Simulation summary

When a Zn atom (with a share of the trapped electrons; neighbours O at 1.95, 2.01 and 2.05 Å; nearest metal In at 2.64 Å; 5.38 Å from the defect) at interstitial H (charge -1; as a hydroxyl; nearest metals Ga at 2.5 Å, In at 2.8 Å, Zn at 3.1 Å, Ga at 3.2 Å and Zn at 5.4 Å) in low-density a-InGaZnO4 (ρ = 5.24 g/cm³) is calculated with r²SCAN (remark: a learned potential made the glass; it may ionize in a larger cell; metals trap two of the electrons, and in HSE06 such forms are almost never as stable as charge +1; includes a lasting rearrangement of the glass), the Δns in the atomic sphere relative to the same atom without the defect is 0.06.